DFT results

We ran GGA-PBEsol on diffusion of the O vacancy in bulk monoclinic HfO2 (charge state 0) (remark: the same calculation in r2SCAN missed its lab check; not relaxed in its magnetic state) and found that its migration barrier of the O vacancy is 1.78 eV.